r²SCAN+rVV10 run on Rh5InAs2 (Pbam, orthorhombic) finished: crystal density = 10.46 g/cm^3, energy above the convex hull of competing phases = 252 meV atom⁻¹, E_coh per atom = 5.01 eV atom⁻¹, DOS at the Fermi level = 0.85 per eV per atom